DFT results

## CoBaO3 (Cmcm, #63)
r2SCAN+U results
energy separation to the next valence band of the same spin: 0.28 eV

## VNiK2Se4 (Fddd, #70)
r2SCAN+rVV10 results
energy separation to the next valence band of the same spin: 0.09 eV

## PuCu2K2Se4 (C2/m, #12)
r2SCAN+rVV10 results
energy separation to the next valence band of the same spin: 0.09 eV

## RhCrLi4O6 (P1, #1)
r2SCAN+U results
energy separation to the next valence band of the same spin: 0.15 eV

## CuF2 (Pbcn, #60)
r2SCAN results
energy separation to the next valence band of the same spin: 0.00 eV

## WRb2I6 (I4/m, #87)
r2SCAN+U+rVV10 results
energy separation to the next valence band of the same spin: 0.00 eV

## In2CeLiCl6 (C2/m, #12)
r2SCAN+U results
energy separation to the next valence band of the same spin: 0.90 eV
energy separation between the spin-up and spin-down valence-band maxima: 0.92 eV

## RhCuNaF6 (P42nm, #102)
r2SCAN results
energy separation to the next valence band of the same spin: 0.00 eV